Calculated properties

formula; space group; system; method; remark; result
trigonal TaMoSeSTe2; P3m1; -; r2SCAN meta-GGA; doubtful: it includes the strain energy of another functional's geometry; formation energy -0.60 eV/atom
In2Hf2O7; C2/m; on the lattice of In2Ge2O7; DFT (PBEsol); -; mean electron effective mass 0.42 m_e
HfTiSi2; Pmc21; -1% biaxial strain in the (001) plane; DFT (PBE); -; volume 16.0 Å³/atom
rhombohedral intermetallic TiTa3; R-3m; -; EAM (force field); -; volume 17.9 Å³/atom
hexagonal SbNbTe4; P-6m2; +1.2% uniaxial strain along [1-100]; r2SCAN meta-GGA; -; density of states within about 0.2 eV of the Fermi level 0.832 states/eV per atom
hexagonal tantalum sulfide TaS2; P63/mmc; on the lattice of TaSe2; PBE+D3(BJ); -; lowest optical phonon at the zone centre (negative if imaginary) 12.69 cm⁻¹
nickel iodide NiI2; -; two-dimensional (2D) nanosheet; SCAN; not the ground state; computed band gap 1.30 eV
tetragonal LaCuPS; P4/nmm; -; r2SCAN meta-GGA; doubtful: it includes the strain energy of another functional's geometry; formation energy -1.17 eV/atom
tin magnesium oxide SnMgO2; -; two-dimensional (2D) nanosheet, -1% biaxial strain in its plane; DFT (PBE); -; ionization energy 5.03 eV
BaSrTiSnO6; Pmmm; at 5 GPa; PET-OMat-S+D3(BJ) (machine-learned potential); without LO-TO splitting; highest zone-center phonon frequency 787 cm-1
1T-PtSe2; P-3m1; at 2 GPa; TPSS; -; density of states within about 0.2 eV of the Fermi level 0.231 states/eV per atom
trigonal LaAgOSe; P3m1; -; MACE-MPA-0 (machine-learned potential); doubtful; "elastic constant C11 93.68 GPa; elastic constant C12 127.5 GPa; elastic constant C13 17.07 GPa; elastic constant C33 111.0 GPa; elastic constant C44 6.61 GPa"
TiSSe; P3m1; on the lattice of HfSSe; optB88-vdW; -; "elastic constant C33 17.32 GPa; elastic constant C44 8.88 GPa; Poisson's ratio (Hill average) 0.144"
InAl2GaSe6; -; sheet, +2.4% biaxial strain in its plane; PBE+D3(BJ); doubtful; ionization energy 5.97 eV
rhombohedral ordered Ge1.5Si1.5N4; R-3m; -; PET-MAD-S 1.6+D3(BJ) (machine-learned potential); -; formation energy -0.71 eV/atom
orthorhombic lead zirconium oxide PbZrO3; Amm2; -; HSE06 hybrid DFT; -; computed smallest direct gap 3.991 eV